Simulation summary

Ag2GaAlS4 (space group I-4); r2SCAN; ab-plane effective electron mass 0.23 mₑ; c-axis electron effective mass 0.22 mₑ
AgBiCu2F8 (space group I422); r2SCAN; ab-plane effective electron mass 13 mₑ; c-axis electron effective mass 35 mₑ
Ba<sub>2</sub>O<sub>6</sub>Rb<sub>3</sub>U (space group C2/m, monoclinic); r²SCAN+U; m<sub>e</sub>* at 12° from [101] 1.7 mₑ; m<sub>e</sub>* at 14° from [10−1] 3.5 mₑ; b-axis electron effective mass 5.2 mₑ
CsCo2InCl8 (space group R-3); r²SCAN+U+rVV10; ab-plane effective electron mass 2.4 mₑ; c-axis electron effective mass 11 mₑ
Rb2LiRh3F12 (space group No. 166); r2SCAN; ab-plane effective electron mass 5.6 mₑ
CaHfO3 (space group Imma); r2SCAN; m<sub>e</sub>*[100] 0.48 mₑ; c-axis electron effective mass 0.58 mₑ; b-axis electron effective mass 1.6 mₑ
alpha-GeO<sub>8</sub>P<sub>2</sub>Sr; r2SCAN; b-axis electron effective mass 0.49 mₑ; electron eff. mass (32° off the (100) normal) 0.77 mₑ; electron effective mass along a direction 32° from [001] 0.89 mₑ
HfO<sub>6</sub>V<sub>2</sub> (space group C2/m, monoclinic); r²SCAN+U; b-axis electron effective mass 1.5 mₑ; m<sub>e</sub>*[100] 14 mₑ
CaCdF<sub>4</sub> (space group P4/mmm, tetragonal); r2SCAN; ab-plane effective electron mass 0.51 mₑ; c-axis electron effective mass 0.56 mₑ
MoSSe (space group P-3m1, trigonal); r²SCAN+rVV10; ab-plane effective electron mass 0.68 mₑ; c-axis electron effective mass 0.66 mₑ
O<sub>3</sub>U (space group P2<sub>1</sub>2<sub>1</sub>2<sub>1</sub>, orthorhombic); r2SCAN; b-axis electron effective mass 23 mₑ; m<sub>e</sub>*[100] 49 mₑ
CsNa<sub>2</sub>O<sub>4</sub>Tc (space group I-42m, tetragonal); r2SCAN; ab-plane effective electron mass 2.3 mₑ; c-axis electron effective mass 4.9 mₑ
AuS<sub>2</sub>Y (space group R-3m, rhombohedral); r²SCAN+rVV10; ab-plane effective electron mass 0.59 mₑ; c-axis electron effective mass 0.66 mₑ
C<sub>2</sub>Sr (space group C2/m, monoclinic); r2SCAN; m<sub>e</sub>* at 5° from [10−1] 0.42 mₑ; m<sub>e</sub>* at 4° from [101] 0.62 mₑ; b-axis electron effective mass 0.66 mₑ
Mn2P4O13 (space group P21/c); r²SCAN+U; b-axis electron effective mass 15 mₑ; c-axis electron effective mass 48 mₑ
C<sub>12</sub>H<sub>13</sub>N<sub>3</sub>O<sub>2</sub>S (space group P-1, triclinic); r²SCAN+rVV10; m<sub>e</sub>* at 25° from [1−1−1] 1.3 mₑ; m<sub>e</sub>* at 17° from [111] 1.8 mₑ; m<sub>e</sub>* at 14° from [1−11] 4.2 mₑ
AlPSi (space group R3m, rhombohedral); r2SCAN; ab-plane effective electron mass 0.26 mₑ; c-axis electron effective mass 0.92 mₑ
GdTa3O9 (space group P-1); r2SCAN; m<sub>e</sub>* at 3° from [1−11] 0.46 mₑ; effective mass of electrons at an angle of 15° to the crystallographic a axis 0.49 mₑ; m<sub>e</sub>* at 21° from [011] 5.6 mₑ
Ca<sub>5</sub>PbS<sub>6</sub> (space group C2/m, monoclinic); r2SCAN; effective electron mass m*<sub>e</sub> (∥ [101]) 0.44 mₑ; b-axis electron effective mass 0.46 mₑ; effective electron mass m*<sub>e</sub> (∥ [10−1]) 0.58 mₑ
C<sub>5</sub>H<sub>10</sub>Ag<sub>2</sub>N<sub>4</sub>S<sub>2</sub> (space group P2/c, monoclinic); r²SCAN+rVV10; m<sub>e</sub>* at 28° from [101] 1.3 mₑ; m<sub>e</sub>* at 17° from [10−1] 1.9 mₑ; b-axis electron effective mass 4.0 mₑ
Gd2Hf2O5S2 (space group I4/mmm); r2SCAN; ab-plane effective electron mass 0.76 mₑ
Cl<sub>6</sub>LiPaTl (space group P-31c, trigonal); r²SCAN+rVV10; ab-plane effective electron mass 31 mₑ
RbTe<sub>2</sub>Y (space group P6<sub>3</sub>/mmc, hexagonal); r²SCAN+rVV10; ab-plane effective electron mass 0.47 mₑ; c-axis electron effective mass 0.68 mₑ
K4Nb2OS10 (space group Pca21); r²SCAN+rVV10; c-axis electron effective mass 2.0 mₑ; b-axis electron effective mass 4.9 mₑ; m<sub>e</sub>*[100] 8.9 mₑ